CsTaPS6 [#14] by r²SCAN with spin–orbit coupling → valence spin splitting 0.00 meV, valence spin splitting coefficient α 0.00 eV Å, conduction spin splitting 0.00 meV, conduction spin splitting coefficient α 0.00 eV Å
Tl4Sb2S5 [#8] by r²SCAN+rVV10 shifted to the HSE06 gap → refractive index at 589 nm (perpendicular to the bc plane) 3.34, refractive index at 589 nm (along b) 3.47, refractive index at 589 nm (along c) 3.57